PBEsol ΔSCF on r²SCAN+rVV10 geometries run on NiSi(010) (clean surface, Pnma indexing, b = shortest axis), surface Ni atom (bonded to 4 Si, and to Cl of the adsorbate; 0.2 Å above the adsorbate-free surface's top heavy atom) beside reacted SiHCl3 (split into Cl2HSi (on Ni and Si) and Cl (on Si)), at a coverage of 0.89/nm² (remark: its lab check passed, but had no case like this; the thin slab distorts; the surface is metastable, as it has a lower form; other products may be lower) finished: Ni 2p3/2 chemical shift referenced to the substrate's own Ni 2p3/2 line = -0.88 eV